Computed values

compound & space group & system & theory & density of electronic states g(E) within roughly 0.2 eV on either side of the Fermi level [states/eV per atom] \\
\hline
MoSi2-type Ti2Pd & I4/mmm & (100) surface, 4.6 Å film & AM05 & 1.583 \\